FrKTiCl$_{6}$ (F$\bar{4}$3m); PET-MAD-S 1.6 (machine-learned potential); longitudinal wave speed c$_{L}$ in a polycrystal: 2.814 km s⁻¹; isotropic aggregate V$_{S}$: 1.477 km s⁻¹; θ$_{D}$^el: 160.2 K
SrPb$_{5}$Te$_{6}$ (C2/m); HSE; frequency of the lowest Γ-point optical mode (negative values denote imaginary frequencies): 25.73 1/cm